Computed values

compound, space group, theory, DOS near E_F (about ±0.4 eV) [states/eV per atom]
Mg3RuPd2Sn3, #189, r2SCAN+rVV10, 0.401